{"compound": "InGaZnO4", "space_group": "No. 10", "system": "Zn_Ga–N_O pair, Ga and Zn ordered in rows, charge +1, spin 1/2, on the O site with 2 Ga and 2 Zn at a mean 1.99 Å, about Cs symmetry, nucleus: In with 5 O at 2.10 to 2.17 Å, 4.1 Å from the atom with the most spin, mean of 2 alike", "method": "DD-PBE0 on HSE06 geometries", "remark": "this charge is never the stable one", "quadrupole coupling eQVzz/h of ¹¹⁵In [MHz]": 270, "net spin on the atom (in its Voronoi cell) [electrons]": 0.001}
{"compound": "cubic In2O3", "system": "v_O–C_O pair, charge +1, spin 1/2, about C1 symmetry, nucleus: In with 5 O at 2.12 to 2.23 Å and 1 C at 2.45 Å, 2.45 Å from the atom with the most spin", "method": "HSE", "remark": "this charge is never the stable one", "quadrupole coupling eQVzz/h of ¹¹⁵In [MHz]": 82.8, "field-gradient asymmetry η": 0.85, "net spin on the atom (in its Voronoi cell) [electrons]": 0.057, "net s spin on the atom (in its PAW sphere) [electrons]": 0.013, "net p spin on the atom (in its PAW sphere) [electrons]": 0.023, "net d spin on the atom (in its PAW sphere) [electrons]": 0.016}